Simulation summary

YZn2Al2 (Fmmm) was studied in r²SCAN, where its D(E) averaged from about 0.4 eV below to about 0.4 eV above EF equals 0.258 states/eV per atom and its maximum zone-centre phonon frequency ω_max of the modelled cell equals 326.0 cm^-1.
Ta2CO (P4/mmm) was studied in M06-SX, where its D(E) averaged from about 0.4 eV below to about 0.4 eV above EF equals 0.306 states/eV per atom.
Rh9TiTa2 (P-3m1) was studied in r2SCAN+rVV10, where its D(E) averaged from about 0.4 eV below to about 0.4 eV above EF equals 0.603 states/eV per atom.
Ga4Au4Sc2YLa (C2/m) was studied in r2SCAN+D3(BJ)-ATM, where its D(E) averaged from about 0.4 eV below to about 0.4 eV above EF equals 0.429 states/eV per atom.
Within GGA-PBEsol, AlMg2Hg3Y3La3 (Imm2) is found to have a D(E) averaged from about 0.4 eV below to about 0.4 eV above EF of 0.941 states/eV per atom, a Hill shear modulus of 20.05 GPa, a Young's modulus (Voigt–Reuss–Hill average) of 53.54 GPa, a Poisson's ratio (Hill) of 0.335, a polycrystalline longitudinal sound velocity of 3.390 km s⁻¹ and a transverse acoustic velocity vT in polycrystalline form of 1.689 km s⁻¹.
Pd4PtNiMg6 (I4/mmm) (-0.8% uniaxial strain along [001]) was studied in r²SCAN, where its D(E) averaged from about 0.4 eV below to about 0.4 eV above EF equals 0.301 states/eV per atom, its strain energy per atom equals 0.254 meV per atom and its uniaxial stress σ (positive in tension) equals -0.454 GPa.
CoAl2 (P4/mmm) was studied in WC, where its D(E) averaged from about 0.4 eV below to about 0.4 eV above EF equals 0.443 states/eV per atom.
Within r²SCAN, Ag2GdSi2 (I4/mmm) is found to have a D(E) averaged from about 0.4 eV below to about 0.4 eV above EF of 0.233 states/eV per atom, a maximum zone-centre phonon frequency ω_max of the modelled cell of 471.6 cm^-1 and a largest local magnetic moment (spin contribution) of 7.115 μ_B.
L12 Pd3Cr (-1.5% uniaxial strain along [001]) was studied in r²SCAN, where its D(E) averaged from about 0.4 eV below to about 0.4 eV above EF equals 1.105 states/eV per atom, its maximum zone-centre phonon frequency ω_max of the modelled cell equals 243.0 cm^-1, its largest local magnetic moment (spin contribution) equals 3.564 μ_B, its strain energy per atom equals 0.969 meV per atom and its uniaxial stress σ (positive in tension) equals -1.378 GPa.
Within r²SCAN, In2CdY (C2/m) is found to have a D(E) averaged from about 0.4 eV below to about 0.4 eV above EF of 0.348 states/eV per atom and a maximum zone-centre phonon frequency ω_max of the modelled cell of 174.0 cm^-1.
Within vdW-DF-cx, WMo2O8 (P-3m1) (-1.5% biaxial strain in the (0001) plane) is found to have a D(E) averaged from about 0.4 eV below to about 0.4 eV above EF of 0.274 states/eV per atom, a strain energy per atom of 2.125 meV per atom and an avg. in-plane stress (+ = tension) of -1.605 GPa.
PbTiS2Se2 (P3m1) was studied in r²SCAN, where its D(E) averaged from about 0.4 eV below to about 0.4 eV above EF equals 0.232 states/eV per atom.